amorphous In-Zn-O with In:Zn = 1:3, O atom (bonded to 4 Zn; 3.07 Å from the defect) at two interstitial H from a split H2 (charge 0; as one H on metal and a hydroxyl; the metals nearest to either H are Zn at 1.6 Å, Zn at 1.7 Å, Zn at 2.5 Å, Zn at 2.5 Å and In at 2.7 Å) / HSE06 on r2SCAN geometries (remark: such values missed their lab check; a learned potential made the glass; includes a lasting rearrangement of the glass) / ¹⁷O NMR quadrupolar coupling parameter C_Q -1.51 MHz
amorphous multicomponent oxide with In, Ga and Zn cations in a mole ratio of 3:2:1, O atom (bonded to 3 In and 1 Zn at 2.11 to 2.25 Å), non-defective cell, melt-quench realization 7 / LAK on r2SCAN geometries (remark: such values missed their lab check; a learned potential made the glass) / ¹⁷O NMR quadrupolar coupling parameter C_Q 2.69 MHz
amorphous multicomponent oxide with In, Ga and Zn cations in a mole ratio of 2:1:1, O atom (bonded to 1 In, 1 Ga and 1 Zn; 3.65 Å from the defect) at interstitial H (charge +1; as a hydroxyl; nearest metals Ga at 2.4 Å, Ga at 2.6 Å, Ga at 2.8 Å, In at 3.1 Å and Zn at 3.1 Å) / HSE06 on r2SCAN geometries (remark: such values missed their lab check; a learned potential made the glass) / ¹⁷O NMR quadrupolar coupling parameter C_Q 5.51 MHz
amorphous In-Zn-O with In:Zn = 5:1, O atom (bonded to 3 In; 3.39 Å from the defect) at interstitial H (charge -1; as a hydroxyl; nearest metals Zn at 2.5 Å, In at 2.6 Å, In at 2.6 Å, In at 2.7 Å and In at 3.1 Å) / LAK on r2SCAN geometries (remark: such values missed their lab check; a learned potential made the glass; it may ionize in a larger cell; metals trap two of the electrons, and in HSE06 such forms are almost never as stable as charge +1; includes a lasting rearrangement of the glass) / ¹⁷O NMR quadrupolar coupling parameter C_Q 4.05 MHz